Compound	Functional	Remark	Shortest adsorbate-to-substrate Si–Sc bond distance [Å]	d_min(Si_ads-Si_surf) [Å]	Shortest adsorbate-to-substrate H–Sc bond distance [Å]	Shortest adsorbate-to-substrate Br–Sc bond distance [Å]	Longest Br-Si bond length in the adsorbate [Å]	Length of the Si–H bond in the adsorbed state [Å]
SiHBr2 on the Sc/Si-terminated ScSi(010) surface (c < a < b setting)	rev-vdW-DF2	the program warned about an electronic state; an adsorbate has partly split; some starts fell apart, so it may be short-lived	2.66	2.77	2.10	2.81	2.88	1.58